According to PBEsol, a neutral H vacancy in CsAsH (C2/m) (54-atom cell) (remark: doubtful: the moment doesn't fit the electron count, so bands are partly filled on this k-mesh) has a total magnetic moment per cell of 0.750 Bohr magnetons and a highest spin magnetic moment among all atomic sites of 0.153 Bohr magnetons.